Computed values

Within r2SCAN+rVV10, the band of the Si-O stretch of OH bonded to Hf and Si (one mode per cell) at the reacting site before the step O-HfCl3* + H2S → O-HfCl2(SH)* + HCl (earlier: HfCl4 binds at O-H and loses Cl as HCl) on SiO2(101) (α-cristobalite, 4.9 single silanols/nm²) (lateral cell size 1.6 nm²) is found to have an avg. bond length (stretching bonds) of 1.675 Å and a Cartesian harmonic force constant k coupling the two atoms along their bond of 18.7 eV/Å².